Calculated properties

Q: What does transition-state theory on rev-vdW-DF2//r²SCAN+rVV10 give for H2 adsorbed on a full inhibitor layer of butyl(dimethylamino)dimethylsilane (bound by SiMe2(nBu)(NMe2) + H* → SiC6H15* + C2H7N; 0.7 per nm²) on methylated amorphous SiO2 (a model of SiOCH), with 2.8 Si-CH3 and 1.4 OH per nm² (1.45 nm² cell) (remark: r2SCAN+rVV10 missed its lab check on layers' densities and losses; one patch of a glass that a learned potential made; the slab may have a lower form)?
A: The log10 of the rate constant of molecular desorption in s⁻¹ (150 °C) is 11.2, the log10 of the rate constant of molecular desorption in s⁻¹ (250 °C) is 11.1, the log10 of the rate constant of molecular desorption in s⁻¹ (350 °C) is 11.0 and the log10 of the rate constant of molecular desorption in s⁻¹ (450 °C) is 10.9.